Task: estimate the r²SCAN result for tetragonal dimanganese boride (Mn2B) (space group I4/mcm).
Answer: E_f -0.15 eV per atom
Measurements on Mn2B (I4/mcm) find a formation enthalpy of -91.6 kJ/mol (tetragonal, 298 K).

Task: estimate the r²SCAN result for monoclinic InAl3N3P (space group Pm).
Answer: E_f -0.90 eV per atom